Simulation summary

DFT-r2SCAN run on AlIn₂ (#71) finished: net moment = 0.00 μB per atom
DFT-r2SCAN run on Tc₂Ti₂Li₂O₉ (#165) finished: volume = 10.2 Å³ per atom
DFT-r2SCAN run on Ru₃Mn (#59) finished: shear modulus = 137 GPa, Young's modulus = 345 GPa
DFT-r2SCAN run on AcAgAlNbO6 (R3) finished: bulk modulus = 196 GPa
r²SCANh run on ZnMgS₂ (#92) finished: volume = 22.0 Å³ per atom
DFT-r2SCAN run on Ca₂Ba₃O₅ (#166) finished: volume = 18.1 Å³ per atom
DFT-r2SCAN run on TiCaN₂ (#59) finished: calculated band gap = 1.09 eV
DFT-r2SCAN run on Mn3CoSi4 (R3), (11-20) surface finished: surface energy = 1.75 J/m²
r²SCAN+U run on CaMnO₄Se (#148) finished: net moment = 0.00 μB per atom
DFT-r2SCAN run on CaPd4Si2 (P42/mnm), (221) surface finished: surface energy = 1.35 J/m²
DFT-r2SCAN run on BiTlO₄ (#43) finished: volume = 14.2 Å³ per atom
G0W0@r²SCAN, with r²SCAN's spin-orbit correction run on AlCdSbSe (#29), light: sun, lifetime: 1, gap: G0W0, bands: semilocal finished: calculated band gap in the cell = 1.85 eV